{"formula": "Rh(acac)(cod)/Si₂H₆ thermal ALD process for Rh on Rh(211)", "case": "doses: 10 Pa for 2 s then 100 Pa for 10 s, with 5 s purges, acac: acetylacetonate, cod: 1,5-cyclooctadiene", "xc": "a mean-field microkinetic model on r2SCAN+rVV10//rev-vdW-DF2 (worse than guessing on published processes)", "remark": "this model missed its lab check; every site acts as a step edge in the model; the precursor already loosens a ligand as it lands; the model has no sink for the precursor's carbon, so any that stays limits growth; saturation is unsure, as dense layers rebuild the surface; the slab's lower magnetic state isn't used; no growth of Rh, with solid Rh3Si4 favoured; that may be false, as this functional puts deposition too far uphill", "net areal density of Rh atoms added per cycle at 300 °C [atoms/nm²]": 0.00, "net areal density of Rh atoms added per cycle at 400 °C [atoms/nm²]": 0.00}